First-principles data

WB₂PSe₃ (P3̄m1)
functional: r2SCAN+rVV10
energy of formation: -0.43 eV/atom

BaMgGe (P-6m2)
functional: r²SCAN
net moment: 0.00 μB/atom

Sc₂Ni₂SnTe (R3m)
functional: GGA-PBE
net moment: 0.00 μB/atom

LiF (Fm-3m)
functional: GGA-PBE
density: 2.56 g/cm³
cohesive energy: 4.33 eV/atom
experimental value: density = 2.64 g/cm³ (NaCl type), cohesive energy = 852 kJ/mol (atomization energy of the solid, per formula unit)